{"compound": "InNi₃", "space_group": "#194", "system": "-2.4% [1-100] uniaxial strain", "method": "HSE06", "remark": "doubtful: the cell isn't fully relaxed", "DOS near EF (about ±0.2 eV) [states/eV per atom]": 0.324, "spin polarization near the Fermi level [%]": -24.45, "maximum site-projected spin moment [Bohr magnetons]": 0.993, "strain energy per atom [meV/atom]": 13.83, "uniaxial tensile stress (negative in compression) [GPa]": -2.497}